Simulation summary

We ran r²SCAN on GeNbCSn (space group Pmm2) and found that its formation energy per atom is 0.5 eV atom⁻¹.
We ran GGA-PBE on BiTiO3 (space group R-3c) and found that its near-Fermi-level density of states (DOS, window half-width ≈ 0.2 eV) is 0.530 states/eV per atom.